Simulation summary

According to PBEsol on HSE06 geometries, N on O's site next to a vacancy of In in InGaZnO4 (P2/m) (Ga and Zn ordered in rows, charge +1, spin 1/2, on the In site with 6 O at a mean 2.19 Å and the O site with 1 Ga and 3 In at a mean 2.15 Å, about C1 symmetry, nucleus: In with 6 O at 2.13 to 2.42 Å, 2.84 Å from the atom with the most spin) (remark: the isotropic part lacks core polarization) has an indium-115 isotropic HFC constant of 55.3 MHz and an axial component of the ¹¹⁵In hyperfine tensor, (A∥ − a_iso)/2 of 2.52 MHz.
At the HSE06 level, Al on In's site next to N on O's site in bixbyite In2O3 (Ia-3) (charge 0, spin 1/2, on the In site with 6 O at a mean 2.18 Å, about C1 symmetry, nucleus: In with 5 O at 2.11 to 2.22 Å and 1 N at 2.47 Å, 2.47 Å from the atom with the most spin) (remark: the isotropic part lacks core polarization) shows an indium-115 isotropic HFC constant of -174 MHz and an axial component of the ¹¹⁵In hyperfine tensor, (A∥ − a_iso)/2 of 17.9 MHz.